Calculated properties

crystal & space group & system & method & result \\
\hline
Zr3Si2 & P4/mbm & wavelength: 633, thickness: 10 & DFT-PBEsol & smallest principal plasma frequency ħω_p 3.54 eV; reflectivity R(λ = 633 nm) 52 %; plasmonic FOM (−Re ε/Im ε) at 633 nm 0.00; lightness in CIE L*a*b* colour space 75; colour coordinate a* 1; b* value 4 \\
YHF & No. 166 & - & r2SCAN+rVV10 & smallest principal plasma frequency ħω_p 0.95 eV; solar absorptance αs (flat surface) 60 %; plasmonic FOM (−Re ε/Im ε) at 633 nm 0.00; reflectivity R(λ = 633 nm) 37 % \\
Zn5Mg3B & No. 189 & wavelength: 633, thickness: 10 & DFT-PBEsol & smallest principal plasma frequency ħω_p 5.92 eV; reflectivity R(λ = 633 nm) 74 %; plasmonic FOM (−Re ε/Im ε) at 633 nm 1.21; lightness in CIE L*a*b* colour space 85; colour coordinate a* 3; b* value 0.00 \\
Zr3Sc2S7 & No. 2 & wavelength: 633, thickness: 200 & DFT-PBEsol & smallest principal plasma frequency ħω_p 3.44 eV; plasma frequency anisotropy ωp,mid/ωp,max along the principal axes 0.86; reflectivity R(λ = 633 nm) 25 %; plasmonic FOM (−Re ε/Im ε) at 633 nm 0.00; lightness in CIE L*a*b* colour space 54; colour coordinate a* 5 \\